| Formula | Symmetry | Case | Functional | Remark | Result |
|---|---|---|---|---|---|
| LiCuS(101) surface | P4_2/mmc, #131 | 6.4 Å film | PET-OMat-S (machine-learned potential) | - | surface energy 0.3 J/m^2 |
| PdNi(11-20) surface | R-3m, #166 | 4.0 Å film | LDA | - | total magnetic moment per atom 0.6 μB per atom |
| ScCu2InO4(010) surface | C2/m, #12 | 6.5 Å film | PBEsol+U | - | theoretical band gap 1.1 eV |
| Ga2AlPSb2(11-20) surface | P3m1, #156 | 6.3 Å film | GGA-PBE | doubtful: it includes the strain energy of another functional's geometry | surface energy 0.5 J/m^2 |